According to HSE06 hybrid DFT, SrLaFe2O6 (space group Fm-3m) (remark: doubtful: the cell and its end members may not have kept one structure) has a SrFeO3–LaFeO3 mixing energy (Pm-3m endmembers as reference) of -34.08 meV per atom.